Simulation summary

Ni(cyclo[CCHCHCHCH])(NO) adsorbed on Ni/Si-terminated NiSi(010) (axes b < a < c) | rev-vdW-DF2 (remark: an adsorbate's ring lies on the surface, and has nearly left its metal) | nearest surface Si distance from adsorbate Ni: 2.31 angstrom | minimum Ni-Ni bond length between adsorbate and surface: 2.45 angstrom | nearest surface Si distance from adsorbate C: 1.94 angstrom | nearest surface Ni distance from adsorbate C: 2.18 angstrom | nearest surface Si distance from adsorbate N: 1.79 angstrom | nearest surface Si distance from adsorbate O: 1.73 angstrom